amorphous Ga-Zn oxide (Ga:Zn = 1:1), Zn atom (bonded to 4 O at 1.90 to 2.06 Å), defect-free, quenched sample 8 by HSE06 on r2SCAN geometries (remark: such values missed their lab check; a learned potential made the glass) → ⁶⁷Zn quadrupole coupling C_Q (eQV_zz/h) 25.3 MHz
amorphous InZnO_x (In/Zn = 1/3), Zn atom (bonded to 4 O; 3.77 Å from the defect) at an O vacancy with one H 3.0 Å away (charge -1; as H on metal; the missing O was bonded to 1 In and 3 Zn; the metals nearest to the vacant site are Zn at 1.4 Å, Zn at 1.5 Å, In at 2.1 Å, Zn at 2.5 Å and Zn at 3.2 Å) by LAK on r2SCAN geometries (remark: such values missed their lab check; a learned potential made the glass; it may ionize in a larger cell; metals trap two of the electrons, and in HSE06 such forms are almost never as stable as charge +1) → ⁶⁷Zn quadrupole coupling C_Q (eQV_zz/h) 18.8 MHz
amorphous InZnO_x (In/Zn = 1/2), Zn atom (bonded to 4 O; 2.33 Å from the defect) at an O vacancy with one H 2.6 Å away (charge -1; as H on metal; the missing O was bonded to 2 In and 1 Zn; the metals nearest to the vacant site are Zn at 1.7 Å, In at 1.7 Å, In at 1.9 Å, In at 3.2 Å and Zn at 3.7 Å) by LAK on r2SCAN geometries (remark: such values missed their lab check; a learned potential made the glass; metals trap two of the electrons, and in HSE06 such forms are almost never as stable as charge +1) → ⁶⁷Zn quadrupole coupling C_Q (eQV_zz/h) -16.2 MHz
amorphous InZnO_x (In/Zn = 1/5), Zn atom (bonded to 4 O at 1.94 to 2.08 Å), defect-free, quenched sample 5 by HSE06 on r2SCAN geometries (remark: such values missed their lab check; a learned potential made the glass; the sign means little, as η is near 1) → ⁶⁷Zn quadrupole coupling C_Q (eQV_zz/h) 15.9 MHz
amorphous indium gallium zinc oxide with an atomic ratio of In:Ga:Zn = 1:1:2, Zn atom (bonded to 4 O at 1.92 to 2.10 Å), defect-free, quenched sample 7 by r²SCAN (remark: such values missed their lab check; a learned potential made the glass) → ⁶⁷Zn quadrupole coupling C_Q (eQV_zz/h) 19.2 MHz, electric field gradient asymmetry parameter 0.72
amorphous indium gallium zinc oxide with an atomic ratio of In:Ga:Zn = 2:1:2, Zn atom (bonded to 4 O at 1.92 to 2.06 Å), defect-free, quenched sample 5 by r²SCAN (remark: such values missed their lab check; a learned potential made the glass) → ⁶⁷Zn quadrupole coupling C_Q (eQV_zz/h) -20.2 MHz, electric field gradient asymmetry parameter 0.46
amorphous indium gallium zinc oxide with an atomic ratio of In:Ga:Zn = 1:3:6, Zn atom (neighbours O at 1.84, 1.85 and 1.96 Å; nearest metal Zn at 2.96 Å; 2.01 Å from the defect) at an O vacancy (charge +2; the missing O was bonded to 1 Ga and 3 Zn; nearest metals Zn at 2.0 Å, Zn at 2.0 Å, Ga at 2.2 Å, Zn at 2.8 Å and Ga at 3.0 Å) by LAK on r2SCAN geometries (remark: such values missed their lab check; a learned potential made the glass; includes a lasting rearrangement of the glass) → ⁶⁷Zn quadrupole coupling C_Q (eQV_zz/h) 55.2 MHz, electric field gradient asymmetry parameter 0.50
amorphous indium gallium zinc oxide with an atomic ratio of In:Ga:Zn = 2:1:3, Zn atom (bonded to 5 O; 3.33 Å from the defect) at an O vacancy (charge +2; the missing O was bonded to 1 In, 1 Ga and 2 Zn; nearest metals Zn at 2.1 Å, Zn at 2.3 Å, In at 2.4 Å, Ga at 2.4 Å and Zn at 3.3 Å) by r²SCAN (remark: such values missed their lab check; a learned potential made the glass) → ⁶⁷Zn quadrupole coupling C_Q (eQV_zz/h) -19.4 MHz, electric field gradient asymmetry parameter 0.74
amorphous In-Ga-Zn oxide (In:Ga:Zn = 1:4:1), Zn atom (bonded to 5 O at 1.91 to 2.22 Å), defect-free, quenched sample 5 by r²SCAN (remark: such values missed their lab check; a learned potential made the glass) → ⁶⁷Zn quadrupole coupling C_Q (eQV_zz/h) -14.6 MHz, electric field gradient asymmetry parameter 0.78
amorphous GaZnO_x (Ga/Zn = 1/2), Zn atom (bonded to 4 O; 2.41 Å from the defect) at interstitial H (charge +1; as a hydroxyl; nearest metals Zn at 2.3 Å, Zn at 2.4 Å, Ga at 2.6 Å, Zn at 2.7 Å and Zn at 3.1 Å) by LAK on r2SCAN geometries (remark: such values missed their lab check; a learned potential made the glass; includes a lasting rearrangement of the glass) → ⁶⁷Zn quadrupole coupling C_Q (eQV_zz/h) -19.4 MHz
amorphous Ga-Zn oxide (Ga:Zn = 1:5), Zn atom (neighbours O at 1.86, 2.07 and 2.14 Å; H at 1.61 Å; nearest metal Ga at 2.77 Å; 1.61 Å from the defect) at interstitial H (charge -1; as H on metal; nearest metals Zn at 1.6 Å, Zn at 1.8 Å, Zn at 3.1 Å, Zn at 3.2 Å and Ga at 3.3 Å) by HSE06 on r2SCAN geometries (remark: such values missed their lab check; a learned potential made the glass; usually not the lowest form at this charge; the sign means little, as η is near 1) → ⁶⁷Zn quadrupole coupling C_Q (eQV_zz/h) -29.8 MHz, electric field gradient asymmetry parameter 0.88
amorphous indium gallium zinc oxide with an atomic ratio of In:Ga:Zn = 3:2:1, Zn atom (bonded to 4 O and 1 H; to 5 O without the defect; 1.88 Å from the defect) at an O vacancy with one H 3.5 Å away (charge -1; as H on metal; the missing O was bonded to 1 Ga and 3 Zn; the metals nearest to the vacant site are Zn at 1.5 Å, Ga at 1.7 Å, Zn at 2.0 Å, In at 3.3 Å and Ga at 3.5 Å) by LAK on r2SCAN geometries (remark: such values missed their lab check; a learned potential made the glass; metals trap two of the electrons, and in HSE06 such forms are almost never as stable as charge +1) → ⁶⁷Zn quadrupole coupling C_Q (eQV_zz/h) -14.1 MHz